DFT-r2SCAN predicts that a Zn atom (bonded to 4 O and 1 H; to 4 O without the defect; 2.00 Å from the defect) at an O vacancy holding two H (charge 0; as two H on metals; the missing O was bonded to 3 In and 1 Zn; nearest metals In at 2.1 Å, Zn at 2.3 Å, In at 2.5 Å, In at 2.6 Å and Zn at 3.4 Å) in amorphous phase of In-Ga-Zn-O with 1:1:2 cation stoichiometry (remark: not checked against measurements; a learned potential made the glass; includes a lasting rearrangement of the glass; with the core hole its sign may differ) has a Zn 1s binding energy shift without final-state effects, relative to the Zn average in the defect-free film of 0.06 eV and an initial-state Zn 1s core-level binding energy shift relative to the same atom in the defect-free structure of 0.01 eV.

RPBE//rev-vdW-DF2 predicts that an adlayer of SiH on the Si-terminated (110) surface of Mo$_{5}$Si$_{3}$ (A = 1.01 nm²) (remark: not checked against measurements) has an E$_{form}$ per adsorbate (mean, 1.0 nm⁻², reference states SiH$_{4}$(g), H$_{2}$(g)) of -0.20 eV, an E$_{form}$ per adsorbate (mean, 6.0 nm⁻², reference states SiH$_{4}$(g), H$_{2}$(g)) of -0.21 eV, an E$_{form}$ per adsorbate (mean, 8.0 nm⁻², reference states SiH$_{4}$(g), H$_{2}$(g)) of -0.13 eV, an E$_{form}$ per adsorbate (mean, 9.9 nm⁻², reference states SiH$_{4}$(g), H$_{2}$(g)) of -0.01 eV, an E$_{form}$ per adsorbate (mean, 10.9 nm⁻², reference states SiH$_{4}$(g), H$_{2}$(g)) of 0.03 eV and an E$_{form}$ per adsorbate (mean, 11.9 nm⁻², reference states SiH$_{4}$(g), H$_{2}$(g)) of 0.11 eV.

HSE06 on r2SCAN+rVV10 geometries gives N substituting for O at the 180° domain wall on (010) in ferroelectric orthorhombic (Pca2_1) HfO$_{2}$ (3-coordinate O site, defect at (0.25, 0.75, 0.25) of the nonpolar prototype cell, charge state -1, one per 53 Å² of a Pbca-type wall that reverses the tetragonal pattern, keeps polar-layer registry and moves with O crossing the cation plane) (remark: not checked against measurements; uncorrected for its images' field, which can attract the wall) an energy barrier for the domain wall to step through the defect in the easier direction of 0.926 eV, a barrier to the wall stepping through the defect in the less favourable direction of 0.984 eV, an overall barrier to wall passage through the defect, lower-barrier direction of 0.991 eV and an overall migration barrier of the domain wall past the defect in the harder direction of 1.033 eV.

DFT-PBEsol gives diffusion of the Rh self-interstitial along the coincidence interface of RhAl(110) with O-terminated α-quartz SiO2(0001) (10:6 coincidence cell, rotation angle 0°, SiO$_{2}$ strained by 0.9% and -1.1%) (remark: the same calculation in r2SCAN missed its lab check; an idealized interface; metastable, as the host can rebuild around the defect; not relaxed in its magnetic state) a migration barrier along [1$\bar{1}$0] of 2.38 eV, an excess migration barrier over bulk for the easiest direction of 1.84 eV and a migration barrier in the easiest direction minus the bulk's, plus the segregation energy of -4.44 eV.

r2SCAN-D4//PBE0-D3(BJ) predicts that the gas-phase reaction BMe2(NiPr2) → BMe2 + NiPr2 (remark: not checked against measurements) has an enthalpy of bond dissociation at 298 K of 456.6 kJ/mol.

DFT-PBEsol gives wurtzite AlN with In on 25% of the cation sites, with the dopants confined to every second basal plane (stress-free, Al36In12N48 cell, single domain) (remark: not checked against measurements) a piezoelectric tensor component e$_{33}$ of 1.21 C/m2, a piezoelectric tensor component e$_{31}$ of -0.57 C/m2, a piezoelectric tensor component e$_{15}$ of -0.40 C/m2 and an e$_{31}$,f of -0.93 C/m2.

r2SCAN+rVV10 gives the reaction MoO2Cl2 → MoO2Cl* + Cl* at a full inhibitor layer of ethanol (bound by EtOH → C2H5O* + ½ H2; 4.7 per nm²) on bare (111) face of copper (supercell area of 1.48 nm²) a r‡(Mo–Cl) for the reacting atoms of 3.02 Å, a r‡(Mo–Cu) for the reacting atoms of 2.87 Å and a r‡(Cl–Cu) for the reacting atoms of 2.46 Å.

RPBE at r2SCAN's lattice predicts that a defect pair of hydrogen in an interstitial position and hydrogen in an interstitial position in alpha-aluminium oxide (defect with inversion symmetry only, q = 0) has a d(H–H) at the defect of 0.720 Å.

DFT-r2SCAN predicts that Mn substituting for Rh at the unstable stacking fault for 1/6[11$\bar{2}$] slip on (111) in metallic rhodium (Fm$\bar{3}$m) has a magnetic moment of Mn at the site nearest the fault plane of 3.70 Bohr magnetons and a magnetic moment of Mn far from the fault of 3.63 Bohr magnetons.

r2SCAN+rVV10 gives the reaction N-H* + Hf(NMe2)4 → N-Hf(NMe2)3* + HNMe2 (Hf(NMe2)4 = tetrakis(dimethylamido)hafnium) on non-crystalline Si$_{3}$N$_{4}$ with 4.3 surface NH$_{2}$ and 4.3 surface NH per square nanometer (supercell area of 1.16 nm²) (remark: this method missed its lab check on barriers; crowded by its periodic images; its edge-sharing tetrahedra may be unusually reactive; one patch of a glass that a learned potential made; the slab has a lower form) an apparent barrier (transition state vs. separated reactants) of -0.91 eV.

DFT-HSE06 predicts that an O vacancy with added F near the interface of amorphous HfO2 on amorphous InGaZnO4 (1.1 Å into the amorphous HfO2 from interface 1) (remark: one site in one model; shallow levels aren't counted; includes a wider rearrangement of the stack) has an equilibrium charge state over the entire bandgap of amorphous InGaZnO$_{4}$ of 1 e.

HSE06 ΔSCF on r2SCAN+rVV10 geometries gives an N atom (in C4H12NSi; bonded to 2 C and Si; accepting an H bond from O) of reacted SiH2(NEt2)2 (split into C4H12NSi (on O) and C4H10N (on Si)) on dried amorphous SiO2, with strained, exposed Si and 1.4 free OH per nm² (coverage 0.69 per nm²) (remark: its lab check passed, but had no case like this; one small patch, and a learned potential made the glass; the surface is metastable, as it has a lower form; other products may be lower) a N 1s core-electron binding energy (CEBE) from the adsorbate-free substrate's vacuum level on a scale anchored to one measured line of 404.23 eV.

DD-r2SCAN gives a defect pair of oxygen substituting for phosphorus and nitrogen substituting for phosphorus in zinc-blende gallium(III) phosphide (F$\bar{4}$3m) (lowest-energy structure taken separately for each charge) (remark: not checked against measurements) a relaxation volume for q = -1, E$_{F}$ at the VBM of -35.2 Å^3, a relaxation volume in charge state -1 with the Fermi level at the conduction band minimum of -32.3 Å^3, a (dE_f/dε_∥)_min over orientations, (001) biaxial strain, tension positive, q = -1, E$_{F}$ = E$_{VBM}$ of 168 meV/%, a (dE_f/dε_∥)_max over orientations, (001) biaxial strain, tension positive, q = -1, E$_{F}$ = E$_{VBM}$ of 335 meV/%, a strain sensitivity of the defect formation energy under [110] uniaxial tensile stress, signed minimum over orientations (q = -1, Fermi level at VBM) of 18 meV/% and a strain coefficient of the formation energy (tension positive) for uniaxial loading along [110] with free lateral relaxation, most positive over orientations, charge -1, Fermi level at E$_{V}$ of 166 meV/%.

rev-vdW-DF2 on r2SCAN+rVV10 geometries gives isolated Ta atom on substrate-free 1T-TiS$_{2}$ single layer with a cross-layer S vacancy pair on nearest-neighbour top and bottom sites (remark: not checked against measurements; the empty opening is metastable; a trap on the path costs more to leave; assumes that the spin changes freely) an out-of-plane migration barrier through the layer from the landing site of 1.22 eV.

RPBE on rescaled rev-vdW-DF2 geometries predicts that interstitial O in the subsurface of Si-terminated NbSi$_{2}$(10$\bar{1}$2) (1.0 O atoms/nm², lowest-energy site 2.15–4.3 Å below the surface) (remark: the same calculation in rev-vdW-DF2 missed its lab check on pure metals) has an E$_{abs}$(O) relative to gas-phase H$_{2}$O minus H$_{2}$ (negative = energetically favorable) of 1.85 eV and an energy relative to adsorbed O of 2.93 eV.

harmonic transition-state theory on RPBE//rev-vdW-DF2 gives the decomposition of surface-bound CH$_{2}$C(O)CCO to surface-bound CHC(O)CCO and hydrogen adatom on Ir(211) a log10(k$_{1}$/s⁻¹), forward step, T = 200 °C of 10.0, a log10(k$_{1}$/s⁻¹), forward step, T = 300 °C of 10.7, a log10(k$_{1}$/s⁻¹), forward step, T = 400 °C of 11.2 and a log10 of the backward rate constant in site⁻¹ s⁻¹ at 300 °C and unit coverages of 7.0.